Calculated properties

LDA on r2SCAN+rVV10 geometries gives an unsupported (001) nanosheet comprising 6 cationic layers of t-HfO2 (P42/nmc) (indices for (a, b, c) = (3.6, 3.6, 5.2) Å, 1 HCl(ads) per 25 Å² on each side) (remark: not checked against measurements; the film left that phase as it relaxed, and what it became depends on the search; sensitive to the arrangement of H) a magnitude of the vacuum-level step across the film of 0.25 eV.